{"formula": "one Li atom on free-standing monolayer h-BN with a single B vacancy, at 2% biaxial tension", "case": "adatom at its binding site", "xc": "r2SCAN+rVV10", "Bader charge of Li [e]": 0.90, "Hirshfeld spin population of Li, N↑ − N↓ [μB]": 0.02, "M_tot [μB]": 2, "nearest-neighbor Li–N distance [Å]": 1.97}
{"formula": "Li single atom on defective free-standing 1H-MoSe2 monolayer with one missing Mo atom", "case": "adatom at its binding site", "xc": "r2SCAN+rVV10", "Bader charge of Li [e]": 0.88, "Hirshfeld spin population of Li, N↑ − N↓ [μB]": 0.01, "M_tot [μB]": 1, "nearest-neighbor Li–Se distance [Å]": 2.62}
{"formula": "ruthenium aluminide", "sg": "Pm-3m, No. 221", "case": "vacancy-mediated migration of Li, Al-site substitutional–vacancy pair, vacancy also on the Al site", "xc": "r2SCAN", "remark": "a structure wasn't relaxed in its final electronic state", "Bader charge of Li in the lowest-energy configuration [e]": 0.83, "magnetic moment of Li in the lowest-energy state [μB]": 0.0, "defect relaxation volume in the ground state [Å³]": -2.4, "shortest Li-Ru distance in the lowest-energy state [Å]": 2.55, "shortest Li-Al distance in the lowest-energy state [Å]": 2.93}
{"formula": "tantalum disilicide", "sg": "P6222, No. 180", "case": "vacancy-mediated migration of Li, Si-site substitutional–vacancy pair, vacancy also on the Si site", "xc": "r2SCAN", "Bader atomic charge of lithium in the transition-state configuration [e]": 0.82, "m_Li at the TS [μB]": 0.0, "relaxation volume ΔV_rel at the transition state [Å³]": 3.5, "d_min(Li-Si) at the TS [Å]": 2.39, "d_min(Li-Ta) at the TS [Å]": 2.60}
{"formula": "zinc oxide", "sg": "P63mc, No. 186", "case": "Li_Zn at the PSF on the (11-20) plane, R = 1/2[1-101], q = -1", "xc": "r2SCAN", "Q_Bader(Li), site nearest the fault plane [e]": 0.90, "nearest-neighbor distance of Li on the site nearest the fault plane [Å]": 1.937, "net atomic charge of Li from Bader analysis, far from the fault [e]": 0.89, "Li nearest-neighbour distance far from the fault plane [Å]": 1.975}
{"formula": "scandium trialuminide", "sg": "Pm-3m, No. 221", "case": "point defect Li_{Al}", "xc": "r2SCAN", "Bader charge on Li [e]": 0.83, "magnetic moment on the Li atom [μB]": 0.0, "defect relaxation volume [Å³]": 2.1, "shortest Li-Al interatomic distance [Å]": 2.86, "shortest Li-Sc interatomic distance [Å]": 2.93}
{"formula": "Li at an Ta site in a-TaN", "case": "averaged over sites", "xc": "r2SCAN", "remark": "a learned potential made the glass", "Bader charge of Li [e]": 0.88, "Bader volume of Li [Å³]": 3.0, "local magnetic moment of Li [μB]": 0.0, "shortest Li–X distance (X = any atom) [Å]": 1.96}
{"formula": "Li adatom on a free-standing 1T-HfSe2 monolayer with a nearest-neighbour Se divacancy across the layer, one vacancy in the top and one in the bottom face", "case": "adatom at its binding site", "xc": "r2SCAN+rVV10", "Bader charge of Li [e]": 0.89, "Hirshfeld spin population of Li, N↑ − N↓ [μB]": 0.02, "M_tot [μB]": 1, "nearest-neighbor Li–Se distance [Å]": 2.51, "nearest-neighbor Li–Hf distance [Å]": 3.19}